Computed values

Hf2N (P-3m1)
functional: PBEsol
volume: 15.2 Å³ per atom